Simulation summary

When Al(C2H5)3(ads) → Al(C2H5)2(ads) + C2H5(ads) on Al3Ta(110) (Al termination, Cl precoverage 7.2 nm⁻²) (1.4 nm² cell) is calculated with harmonic transition-state theory on rev-vdW-DF2 (remark: this method missed its lab check on clean surfaces' barriers; the barrier may be far too high, as the path may not begin at the reactant's lowest pose; the surface itself rearranges; counts from the reactant's rearranged layer; the top may be too high, as its layer is in a higher form than the reactant's; may include a further rebuilding of the surface; any barrier to entering the layer is left out; may be too fast, as any rise to the separated fragments isn't counted), the log10(reaction probability per collision from the gas) at 300 °C, site blocking by the layer ignored is -5.7.

When a P_i center in tetragonal ZnMgSe2 [P-4m2, no. 115] (an ordered alloy) is calculated with HSE (remark: a lower state may be missing; the guest may have taken a host atom's site; this method missed its lab check), the most positive stable charge state is 3 e.

We ran HSE on an Au_i center in 4H-SiC (4H polytype, charge +2, spin 1/2, about Cs symmetry, nucleus: C with 4 Si at 1.88 to 1.89 Å, 2.86 Å from the atom with the most spin) and found that its ¹³C Fermi contact term a is 13.2 MHz, its dipolar ¹³C hyperfine coupling constant T (A∥ = a_iso + 2T) is 3.95 MHz, its Voronoi atomic spin population ρ is 0.036 electrons, its s-projected spin magnetization within the atom's PAW sphere is 0.002 electrons and its N_p↑ − N_p↓ in the atom's PAW sphere is 0.021 electrons.

We ran DD-PBE0 on r²SCAN geometries on an extra Rh atom in phosphosilicate glass with one P to eight Si (charge -1, Fermi level at mid-gap, mean over cells' lowest sites) (remark: not checked against measurements; the glass is a bond-switching model) and found that its solution energy relative to a free rhodium atom is 0.71 eV.

We ran r²SCAN on La_Hf–N_O in hafnon (HfSiO4) (charge 0, Cs symmetry, atom: the defect's N, with 1 Si, 1 Hf and 1 La as neighbours) and found that its maximum eigenvalue of the atom's 3×3 on-site Hessian block (all other atoms frozen) is 29.2 eV/Å², its intermediate principal value of the onsite force-constant tensor Φ_ii (all other atoms clamped) is 8.20 eV/Å² and its lowest eigenvalue of the single-atom Hessian (all other atoms frozen) is 3.52 eV/Å².

When an ordered alloy with S on 1 of 16 Cu sites in Cu [Fm-3m] (neutral Cu15S cell of symmetry Im-3m, in tension along [110], other stresses relaxed) is calculated with r²SCAN, the ε_trans (⊥ load, ⊥ [001]) at ε_axial = +10% is 2.4 %.

When a C DB backed by three Si atoms near the 4H-SiC(0001)/Al2O3 interface (0.9 Å into the 4H-SiC from interface 2, the C face, (000-1), of 4H-SiC against Al2O3, total charge 0, reaction: C• + H2 → C-H + H) is calculated with LC-ωPBE (remark: one path at one site in one model; the same calculation in HSE06 missed its lab check), the reaction energy from isolated reactants to isolated products is 0.16 eV.

We ran PBE0-D3(BJ)//ωB97X-D3(BJ) on the gas-phase protolysis Rh(CH2CHCH2)3 + PH3 → Rh(CH2CHCH2)2(PH2) + CH3CHCH2 (remark: the same calculation in ωB97M-V missed its lab check on activation energies) and found that its enthalpy of the singlet transition state relative to the separated reactants at 298 K is 14.8 kJ/mol.

When Nb_Zr–Y_Zr in m-ZrO2 (charge -1, spin 1/2, about C1 symmetry, nucleus: Zr with 7 O at 2.05 to 2.28 Å, 3.42 Å from the atom with the most spin) is calculated with DD-PBE0 on HSE06 geometries (remark: hardly checked against measurements for such a metal; the isotropic part is numerically unsure by about 3 MHz; the isotropic part lacks core polarization), the a_iso(⁹¹Zr) is -11.2 MHz.

We ran HSE on a Cr_Ga center in cubic AlGa3P4 [P-43m, no. 215] (an ordered alloy) (remark: less sure for a partly filled d or f shell; a charge may not be stable; this method missed its lab check) and found that its (-/2-) level relative to the valence band maximum is 2.05 eV and its (-/2-) level's depth below the conduction band minimum is 0.24 eV.

We ran RPBE//rev-vdW-DF2 on Hacac adsorbed on Al-terminated Ni2Al3(10-11) (Hacac: acetylacetone (enol)) (remark: the same calculation in rev-vdW-DF2 missed its lab check on binding energies) and found that its G_ads (harmonic), 10 Pa, 200 °C is 0.04 eV, its G_ads (harmonic), 10 Pa, 300 °C is 0.35 eV and its G_ads (harmonic), 10 Pa, 400 °C is 0.66 eV.

We ran r²SCAN on cubic AlAs [F-43m, no. 216] (under a constant hydrostatic pressure of 4 GPa, in tension along [100], other stresses relaxed, stress and strain counted from the hydrostatic state) (remark: past the first instability in r2SCAN) and found that its ε_trans (⊥ load, ⊥ [010]) at ε_axial = +27.5% is -5.9 %, its ε_trans (⊥ load, ⊥ [010]) at ε_axial = +30% is -6.3 %, its ε_trans (⊥ load, ⊥ [010]) at ε_axial = +32.5% is -7.1 % and its ε_trans (⊥ load, ⊥ [010]) at ε_axial = +35% is -8.1 %.

When tetragonal Al3Nb [I4/mmm, no. 139] (D022 structure, in tension along [111], other stresses relaxed) is calculated with r²SCAN (remark: past the first instability in r2SCAN), the lateral strain in the [1-10] direction at 30% elongation is -1.8 %.

We ran LAK ΔSCF on r²SCAN geometries on a Ta atom (bonded to 5 N at 2.08 to 2.75 Å and 1 Cl at 2.48 Å; bonded to the added Cl; in the electrode's outer plane) at Cl on O's site (2.2 Å into the monoclinic HfO2(001) from the electrode's outer plane) in a stack of TaN(001)/m-HfO2(001)/TaN(001) stack (remark: atoms' shifts narrowly missed their lab check; one small model of the interface; the stack has a lower, rebuilt form) and found that its Ta 4f binding energy relative to gas-phase TaF5 (solid referenced to the Fermi level, gas to the vacuum level) is -11.60 eV and its Ta 4f XPS chemical shift from the mean line of the electrode interior in the defect-free stack is 0.27 eV.

When a Zn atom (neighbours O at 1.89, 1.95, 1.98 and 2.30 Å; nearest metal Ga at 3.00 Å) in amorphous In-Ga-Zn oxide (In:Ga:Zn = 2:3:1) (defect-free, quenched sample 5) is calculated with LAK ΔSCF on r²SCAN geometries (remark: not checked against measurements; a learned potential made the glass), the Zn 2p XPS binding energy shift vs. the mean over Zn atoms in the defect-free film is -0.09 eV.

We ran r²SCAN+rVV10//rev-vdW-DF2 on the reaction Ru(C2H5)Cp(CO)2* + O* → Ru(cyclo[CCHCHCHCH])(C2H5)(CO)2* + OH* on Ru(10-15) precovered with 5.9 O per nm² (1.69 nm² cell) (remark: the same calculation in rev-vdW-DF2 missed its lab check on clean surfaces' barriers; the layer rearranges into a higher form than its reference, and a lower one may exist; the barrier may be far too high, as the path may not begin at the reactant's lowest pose; the search may have missed a lower arrangement of the layer) and found that its activation barrier with respect to the separately adsorbed reactants is 2.00 eV.